Q: What does HSE give for C28H14F10N4 (P-1)?
A: The calculated electronic band gap is 3.02 eV.